Task: estimate the RPBE//rev-vdW-DF2 result for MoOF2 on Mo(321) (remark: the same calculation in rev-vdW-DF2 missed its lab check on binding energies; some starts fell apart, so it may be short-lived).
Answer: Gibbs free energy change on adsorption (harmonic) at 200 °C and 10 Pa -2.46 eV, Gibbs free energy change on adsorption (harmonic) at 300 °C and 10 Pa -2.16 eV and Gibbs free energy change on adsorption (harmonic) at 400 °C and 10 Pa -1.86 eV

Q: What does optB88-vdW//rev-vdW-DF2 give for N2 on Ru(10-11) (remark: the same calculation in rev-vdW-DF2 missed its lab check on binding energies)?
A: The Gibbs free energy change on adsorption (harmonic) at 200 °C and 10 Pa is 0.37 eV, the Gibbs free energy change on adsorption (harmonic) at 300 °C and 10 Pa is 0.61 eV and the Gibbs free energy change on adsorption (harmonic) at 400 °C and 10 Pa is 0.86 eV.

Task: estimate the RPBE//rev-vdW-DF2 result for SiI3CH3 on the Mo/Si-terminated (110) surface of tetragonal MoSi2 (remark: the same calculation in rev-vdW-DF2 missed its lab check on binding energies).
Answer: Gibbs free energy change on adsorption (harmonic) at 200 °C and 10 Pa 0.21 eV, Gibbs free energy change on adsorption (harmonic) at 300 °C and 10 Pa 0.49 eV and Gibbs free energy change on adsorption (harmonic) at 400 °C and 10 Pa 0.76 eV

Task: estimate the optB88-vdW//rev-vdW-DF2 result for the adsorbed acetylacetonato complex Ir(C2H4)2(acac) on Ir(111) (acac: acetylacetonate) (remark: the same calculation in rev-vdW-DF2 missed its lab check on binding energies).
Answer: Gibbs free energy change on adsorption (harmonic) at 200 °C and 10 Pa -0.91 eV, Gibbs free energy change on adsorption (harmonic) at 300 °C and 10 Pa -0.58 eV and Gibbs free energy change on adsorption (harmonic) at 400 °C and 10 Pa -0.25 eV